Simulation summary

Compound; Case; Method; Lowest Ru–O(carboxyl) Wiberg bond index; Largest ruthenium–carboxyl oxygen Wiberg bond order; Lowest Wiberg bond order from ruthenium to the ligand's amine N; max. Wiberg bond order Ru···N (ligand amine); Wiberg bond index between ruthenium and the aqua ligand
neutral complex [Ru(C10H13N2O8)(H2O)] in water; "octahedral, doublet, ligand bound by 2 amine N and 3 carboxyl O, protonated at carboxyl O; ligand, in any protonation state: ethylenediaminetetraacetate"; ωB97M-V/SMD//B3LYP-D4 with no outer waters; 0.39; 0.48; 0.37; 0.46; 0.27